Computed values

## amorphous InGaZnO4 generated with a cooling rate of 270 K/ps, H atom (neighbours Zn at 1.74 Å (which has 3 O), In at 1.91 Å (5 O); nearest O at 2.85 and 2.86 Å) at an O vacancy holding one H (charge 0; as H on metal; the missing O was bonded to 2 In and 2 Zn; nearest metals Zn at 1.9 Å, In at 2.0 Å, In at 2.5 Å, Zn at 2.8 Å and In at 3.5 Å)
LAK on r2SCAN geometries results
remark: a learned potential made the glass; this form is never the stable one in HSE06
net s spin on the atom (in its PAW sphere): 0.006 electrons